Calculated properties

- C$_{4}$H$_{12}$I$_{2}$CuN$_{20}$ (P4nc, #104): DFT (LDA) magnetic moment per atom 0.03 μ_B/atom